DFT results

With DFT-r2SCAN, we obtain for Rh₂IrAl (I4/mmm, No. 139) an interband ε2 at 3 eV of 23 and an interband ε2 at 5 eV of 6.3.